We ran r2SCAN with HSE06 band edges on N on O's site in Sb2O3 in Pccn (site 8e at 0.15 0.06 0.86, in the growth that favours it most) and found that its formation energy (charge +1, Fermi level at VBM) is 2.16 eV, its formation energy (charge 0, Fermi level at VBM) is 2.74 eV and its formation energy (charge -1, Fermi level at VBM) is 3.45 eV.
When the point defect Se_Zn in ordered Mg0.5Zn0.5Se in Pmn21, no. 31 is calculated with r2SCAN+rVV10 with HSE06 band edges, the (−/2−) double acceptor level above the valence band is 1.98 eV and the (−/2−) double acceptor level below the conduction band is 1.03 eV.